{"compound": "gas-phase dissociative ionization e⁻ + Ti(OtBu)3 → Ti(OtBu)2 + OtBu⁺ (rearranged) + 2 e⁻", "method": "PBE0-D3(BJ)//ωB97X-D3(BJ)", "remark": "not checked against measurements", "thermodynamic threshold (T = 0 K) [eV]": 10.52}
{"compound": "Mo-site W in free-standing 2H-MoSe2 single layer", "method": "r2SCAN+rVV10", "remark": "not checked against measurements", "formation energy for q = 0, chemical potentials from bcc W and bcc Mo [eV]": 0.41}